| formula | symmetry | system | method | remark | defect formation enthalpy ΔHf [eV] |
|---|---|---|---|---|---|
| Y3O | P6322, No. 182 | neutral interstitial carbon atom (C_i), supercell of 24 atoms, under yttrium-rich conditions | PBEsol | - | -0.57 |
| Mg2TaAlB8 | P6/mmm | neutral Mg-on-Al antisite, 48-atom cell, from the pure elements | vdW-DF-cx | doubtful: it includes the strain energy of another functional's geometry | 0.17 |
| Ba3YNb2O9 | P-3m1 | neutral Ba vacancy (site 2 of 2), 30-atom cell, from the pure elements | PBEsol | - | 2.99 |
| Zr2TiAl3 | P63/mmc, No. 194 | neutral titanium vacancy (VTi), pure-element reservoirs, 36-atom supercell | PBEsol | - | 1.21 |